Calculated properties

According to rVV10, a P_S center (site 2 of 4) in ordered Hf0.25Zr0.75SSe (P1) (1 of 8 replaced) (remark: doubtful: it relaxed to a cell whose proportions differ from the given one's by over 8%) has a theoretical E_gap (HOMO-LUMO) of 0.000 eV. At the OFR2 level, TiTe4 (P4/mcc) shows a volume per atom of 28.9 A^3/atom. At the r2SCAN meta-GGA level, ordered Cd0.25Zn0.75Se0.125S0.625Te0.25 (Cm) shows a hole effective mass (harmonic mean over directions) of 0.325 m₀ and a mixing enthalpy with respect to Imm2 CdZn3Se3Te and Imm2 CdZn3S3Te of 0.746 meV/atom. According to MVS, a Hf_Zr center in ZrS (I4_1md) (1 of 18 replaced) has a theoretical widest DOS gap near the Fermi level EF of 0.206 eV and a theoretical E_gap (HOMO-LUMO) of 0.206 eV. When undoped ZrS (NaCl type, Fm-3m) is measured, the band gap is 0 eV (a metal, no gap). According to r2SCAN meta-GGA, a Hf_Ti^{0} center in ordered Hf0.5Ti0.5Cr2 (F-43m) (24-atom host supercell, chemical potentials taken from the elemental phases) has a formation energy of 0.09 eV. At the rVV10 level, Cd4S2SeTe (Amm2) (remark: doubtful: it includes the strain energy of another functional's geometry) shows a heat of formation of -0.56 eV/atom. According to r2SCAN meta-GGA, the (11-20) RbAlPH surface (P6_3mc) (7.9 Å thick film) has a surface energy γ of 0.52 J m⁻². According to HSE06 hybrid DFT, the (100) ZrTa2WC4 surface (I-4m2) (6.7 Å thick film) has a density of states N(E) averaged over approximately EF ± 0.2 eV of 0.213 states/eV per atom. At the PET-OMat-S (machine-learned potential) level, Hf substituting for Al in NiAs-type AlAs (P63/mmc) (1 in 18) shows an energy of substitution of -1.37 eV. According to HSE06 hybrid DFT, HfRhAs (P-62m) has a density of states N(E) averaged over approximately EF ± 0.2 eV of 0.275 states/eV per atom. According to r2SCAN meta-GGA, the (10-11) Ta5Ni8 surface (R-3m) (4.1 Å thick film) has a surface energy γ of 2.61 J m⁻². At the DFT (PBEsol) level, a C_O center in karelianite (V2O3) (1 of 24 replaced) shows a density of states N(E) averaged over approximately EF ± 0.4 eV of 0.548 states/eV per atom, an electron spin polarization in an energy window around EF of 29.15 %, a total spin magnetic moment of the cell of 15.72 μ_B and a max. atomic spin moment ms of 0.958 μ_B. According to r2SCAN meta-GGA, ZnAs2 (I4_122) has a lattice parameter a of 7.649 Å and a c-axis length of 4.401 Å. At the DFT-LDA level, In2NP (Cm) shows a theoretical E_gap (HOMO-LUMO) of 0.000 eV. At the DFT (PBEsol) level, the (110) CdSiN2 surface (I-42d) (13.5 Å thick film) shows a surface energy γ of 1.95 J m⁻². At the PET-MAD-S 1.6 (machine-learned potential) level, ordered Cu2CdSiTe0.5Se3.5 (Cm) shows an isotropic shear modulus μ (Hill approximation) of 18.78 GPa, a VRH Young's modulus of 50.63 GPa, a maximum zone-centre phonon frequency ω_max of the modelled cell of 386.7 cm^-1, a mixing enthalpy with respect to Aem2 Cu2CdSiTe4 and Aem2 Cu2CdSiSe4 of 5.590 meV/atom, a Poisson's ratio from the Hill-averaged bulk and shear moduli of 0.348 and a longitudinal sound speed in the polycrystalline material of 3.877 km s⁻¹.